According to transition-state theory on r2SCAN+rVV10, a lone Fe adatom on stepped Ir(111) at the B step (triangular microfacet) (remark: this method missed its lab check on barriers) has a rate per path of descending the step by a hop (25 °C) of 3800 s⁻¹, a rate per path of descending the step by a hop (100 °C) of 230000 s⁻¹, a rate per path of descending the step by a hop (250 °C) of 2.4e+07 s⁻¹ and a rate per path of descending the step by a hop (400 °C) of 3.2e+08 s⁻¹. According to r2SCAN+rVV10 + harmonic transition-state theory on rescaled r2SCAN geometries and vibrations, Cl migration by the interstitial mechanism in Ni3Al (space group Pm-3m) (remark: not checked against measurements; run without spin, though r2SCAN would give the crystal moments; the small cell strains the interstitial, raising its energy; the small cell strains the saddle, raising its energy; most of the impurity would be trapped at vacancies, so a measured diffusivity would be lower) has a log10 of the diffusivity in m²/s (100 °C) of -22.4, a log10 of the diffusivity in m²/s (400 °C) of -15.2, a log10 of the diffusivity in m²/s (800 °C) of -11.9 and a log10 of the diffusion prefactor D0 in m²/s (400 °C) of -6.4. At the HISS level, O_i point defect near the interface of a-Al2O3 on a-InGa3Zn2O8 (depth 4.4 Å in amorphous InGa3Zn2O8 measured from interface 1, bonds to 1 In and 2 O in the +2 charge state and to 1 Ga, 1 In and 1 Zn in the -2 state) (remark: one site in one model; the defect moves or rebonds away from this site; its depth differs with its charge; the same calculation in HSE06 missed its lab check) shows an effective correlation energy U (charge 0) of 1.01 eV and an effective correlation energy U (charge -1) of -0.93 eV. According to PBEsol ΔSCF on r2SCAN+rVV10 geometries, an N atom (bonded to 2 C and Ta, and to W of the surface; one of 3 alike) of intact adsorbed Ta(NMe2)5 on clean (110) surface of tungsten (adsorption density 0.88 nm⁻²) (remark: not checked against measurements; partly dissociated, with a bond stretched by over 18%; at best metastable, as a reacted form is lower) has a core-level N 1s binding-energy shift (relative to N bonded to 2 C and Ta in gaseous Ta(NMe2)5, a mean over 5 such atoms, after adding the adsorbate-free surface's work function) of 0.56 eV. According to HSE06, Mg on Si's site next to interstitial H in β-Si3N4 (space group P63/m) (in its lowest form at each charge) (remark: the pair may not be bound; not checked against measurements) has a transition level above the valence band top at a hydrostatic volume change of -1.5% (-1/-3) of 4.721 eV, a transition level above the valence band top at a hydrostatic volume change of +1.5% (-1/-3) of 4.633 eV, a transition level above the valence band top at -2% biaxial strain in the (001) plane (-1/-3) of 4.806 eV, a transition level above the valence band top at +2% biaxial strain in the (001) plane (-1/-3) of 4.529 eV, a transition level above the valence band top at -1% strain under uniaxial stress along [100] in the most favourable orientation (-1/-3) of 4.687 eV and a transition level above the valence band top at +1% strain under uniaxial stress along [100] in the most favourable orientation (-1/-3) of 4.647 eV. According to r2SCAN, an O atom (bonded to 1 In, 1 Ga and 2 Zn; 3.59 Å from the defect) at an O vacancy holding one H (charge -1; as H on metal; the missing O was bonded to 2 Ga and 2 Zn; nearest metals Ga at 1.6 Å, Zn at 1.7 Å, Zn at 2.0 Å, Ga at 2.5 Å and Zn at 3.4 Å) in amorphous InGaZnO4 (cooled at 3 K/ps) (remark: not checked against measurements; a learned potential made the glass; it may ionize in a larger cell; metals trap two of the electrons, and in HSE06 such forms are almost never as stable as charge +1; without the cell's charged background, about 0.2 eV higher per unit of positive charge; with the core hole its sign may differ) has an initial-state O 1s binding-energy shift (relative to its element's mean in the defect-free film) of 0.17 eV and an initial-state O 1s binding-energy shift (relative to the same atom without the defect) of -0.11 eV. At the HSE06 (relaxed in HSE06) level, the fluorine-on-oxygen substitutional defect in amorphous indium-gallium-zinc oxide (In:Ga:Zn molar ratio of 1:1:2) (averaged over sites) (remark: a learned potential made the glass; not checked against measurements) shows a Fermi level, counted upwards from the conduction band minimum, at which the ion takes two electrons and parts into a neutral O vacancy and a distant ion (charge +1) of 0.27 eV. At the LDA level, wurtzite ZnO doped with 8.33% Cd on the cation sites ((0001) growth plane, 0% biaxial strain, disorder represented by a single quasi-random Zn44Cd4O48 supercell) (remark: not checked against measurements) shows an electromechanical coupling kt² of 8.0 %. At the HSE06 level, iridium on the gallium site in Ga7AlAs8 (space group No. 216) (atomically ordered alloy, substitution at the 4a Wyckoff site, 4 neighbouring As atoms, average site–As distance 2.46 Å) shows a distance from the Ir atom to its nearest neighbour, As (charge -1) of 2.36 Å and a displacement of the Ir atom from the lattice site (charge -1) of 0.15 Å. According to CCSD(T)//ωB97X-D3(BJ), the gas-phase dissociative ionization e⁻ + SnH2(NMe2) → SnH2 + NMe2⁺ (rearranged) + 2 e⁻ (remark: not checked against measurements) has a thermochemical threshold energy at 0 K of 7.35 eV. At the PBEsol (partly with r2SCAN force constants) + T-matrix and Boltzmann transport level, germanium on the zirconium site in monoclinic ZrO2 (space group No. 14) (neutral, defect concentration 1 × 10²⁰ cm⁻³) (remark: the same calculation in r2SCAN missed its lab check; the host's anharmonic force constants fit less well than usual) shows a mean phonon-defect scattering rate from the mass change alone (1.5 THz) of 0.022 ns⁻¹, a mean phonon-defect scattering rate from the mass change alone (2 THz) of 0.072 ns⁻¹, a mean phonon-defect scattering rate from the mass change alone (3 THz) of 0.52 ns⁻¹, a mean phonon-defect scattering rate from the mass change alone (4 THz) of 1.8 ns⁻¹, a mean phonon-defect scattering rate from the mass change alone (6 THz) of 5.3 ns⁻¹ and a mean phonon-defect scattering rate from the mass change alone (8 THz) of 6.2 ns⁻¹. At the r2SCAN level, N on O's site next to N on O's site in MgO (space group Fm-3m) (charge +2, D2h symmetry, atom: one of the defect's two N, with 1 N and 4 Mg as neighbours) shows an on-site force constant (stiffest axis, with all other atoms held) of 45.4 eV/Å², an on-site force constant (middle axis, with all other atoms held) of 18.9 eV/Å² and an on-site force constant (softest axis, with all other atoms held) of 7.68 eV/Å². At the HSE06 on r2SCAN geometries level, Al-site Sn at an a-type TED in AlN (space group No. 186) (Burgers vector 1/3⟨11-20⟩, line along [0001], glide plane (1-100), core structure: 4 ring, one defect per 10.0 Å of line) (remark: not checked against measurements) shows a most stable charge state (at the core, Fermi level at mid-gap) of -1 e, a most stable charge state (in the bulk, Fermi level at mid-gap) of 1 e, a transition level above the bulk valence band (+1/-1, at the core) of 2.78 eV and a transition level above the bulk valence band (+1/-1, in the bulk) of 4.50 eV. According to PBE0-D3(BJ)/SMD//B3LYP-D4, the splitting of Si(OH)F2-OH at its Si-O bond by HF2⁻ dissolved in water (1 M etchant, 3 more waters treated explicitly, associative channel) (remark: this method missed its lab check) has a Gibbs energy of the third transition state relative to the separated reactants (Si-O breaks, 25 °C) of 24.2 kJ/mol and a Gibbs energy of the product complex relative to the separated reactants (25 °C) of -16.9 kJ/mol. At the r2SCAN level, Ta diffusion along the coincidence interface of Ru(0001) with Ta-terminated WC-type TaN(0001) (matched at 16:13 surface cells, rotated by 13.9°, TaN strained by 2.2% and 2.2%) (remark: this method missed its lab check; an idealized interface; metastable, as the host can rebuild around the defect) shows a migration barrier of the pair of substitutional Ta and a vacancy on Ru sites (along [2-1-10]) of 2.54 eV and a migration barrier of the pair of substitutional Ta and a vacancy on Ru sites (along [01-10]) of 2.54 eV. According to PBEsol on HSE06 geometries, Cu on Zn's site next to N on O's site in wurtzite ZnO (space group P63mc) (charge +3, spin 1/2, about Cs symmetry, nucleus: Cu with 2 O at 1.81 Å and 1 N at 1.88 Å, part of the defect, 1.88 Å from the atom with the most spin) (remark: may be spin-contaminated) has a net spin on the atom (in its Voronoi cell) of -0.016 electrons.